Calculated properties

Task: estimate the PBEsol result for the ledge along [011] on the (100)-oriented surface of platinum (space group Fm-3m, #225) (unreconstructed, one layer high, from the vicinal (5 -1 1) surface with terraces 6.9 Å wide) (remark: the same calculation in r2SCAN+rVV10 missed its lab check; not converged with the slab's thickness or the k-mesh).
Answer: step energy per repeat unit along the edge 54 meV and step energy per unit length 19.5 meV/Å

Task: estimate the r2SCAN+rVV10 on rescaled PBEsol geometries result for the [01-1]-oriented step edge, as found on vicinal surfaces inclined toward (111), on the (211) face of tungsten (space group Im-3m, #229) (unreconstructed, one layer high, from the vicinal (433) surface with terraces 6.4 Å wide) (remark: this method missed its lab check; not converged with the slab's thickness or the k-mesh; depends on the convention for the terraces' area, here their perpendicular projection).
Answer: step energy per repeat unit along the edge 395 meV and step energy per unit length 88.2 meV/Å

Q: What does r2SCAN+rVV10 on rescaled PBEsol geometries give for the step along [1-10] on the (110) surface of Ir (space group Fm-3m) (unreconstructed, one layer high, from the vicinal (7 7 -1) surface with terraces 13.4 Å wide) (remark: this method missed its lab check; not converged with the slab's thickness or the k-mesh; run without spin, though a magnetic state lies lower; the unreconstructed terrace may be unstable against steps)?
A: The step energy per repeat unit along the edge is -116 meV and the step energy per unit length is -42.7 meV/Å.